Simulation summary

Q: What does r2SCANh give for BaZr₆O₁₃ [P1̄]?
A: The static relative permittivity is 33.

Q: What does r2SCAN+rVV10 give for ordered Cd₀.₂₅Zn₀.₇₅Se [P4̄3m]?
A: The static relative permittivity is 10.